Simulation summary

1. Ti2W2CoPt3Si8 (C2/m), P = 16 GPa: r²SCAN cell volume per atom 12.7 Å³/atom
2. MgCd2S2Se (I4mm): r²SCAN cell volume per atom 20.5 Å³/atom
3. CoNi3Ge2Si2 (Amm2): SevenNet-0 (machine-learned potential) G_VRH 29.61 GPa, VRH Young's modulus 84.42 GPa, Poisson's ratio (Voigt–Reuss–Hill average) 0.426, isotropic aggregate VP 5.596 km/s, transverse sound velocity vt of the polycrystalline aggregate 2.013 km/s, θD from elastic constants 294.1 K
4. Sn7STe6 (C2/m): PET-OMAD-S (machine-learned potential) cell volume per atom 29.8 Å³/atom
5. LuNi4Cu3O12 (Im-3): r²SCAN density of electronic states g(E) within roughly 0.4 eV on either side of the Fermi level 0.435 states/eV per atom
6. VMnFeGa (P-43m): GGA-PBEsol formation enthalpy -0.30 eV per atom
7. Ta2MoTe6 (C2/m): r²SCAN+rVV10 cell volume per atom 27.1 Å³/atom
8. NbMo2CrN4 (P3m1), at the lattice parameters of HfMo2CrN4: r²SCAN density of electronic states g(E) within roughly 0.2 eV on either side of the Fermi level 0.578 states/eV per atom
9. Pt7AlGe2 (I4/mmm): r²SCAN lattice parameter a 3.981 angstrom, c 20.03 angstrom, density 16.09 g/cm³, mean nearest-neighbor separation 2.567 angstrom
10. ZnAl2B6 (P63/mmc): TM formation enthalpy 0.00 eV per atom
11. KLiZnTe2 (I-4m2): WC formation enthalpy -0.82 eV per atom
12. bismuthyl fluoride (R-3m), P = 9 GPa: AM05 calculated band-gap energy 2.90 eV; vs expt.: BiOF (P4/nmm) at ambient pressure: band gap = 3.6 eV (direct)
13. Sr2SH2 (P-3m1): GGA-PBEsol average electron effective mass 0.58 m_e
14. Lu2AlNbO7 (Cm), +1.6% (001) biaxial strain: LAK hole conductivity effective mass (directional harmonic mean) 3.773 m_e, E_strained − E_unstrained 4.661 meV/atom, average in-plane stress (σxx + σyy)/2 (tensile > 0) 3.507 GPa
15. InGa6As3Sb4 (R3m), -1% (0001) biaxial strain: GGA-PBEsol cell volume per atom 26.5 Å³/atom
16. Pt4NiCu5 (P4/mmm), -1% (001) biaxial strain: DFT-LDA magnetic moment per atom 0.04 μB/atom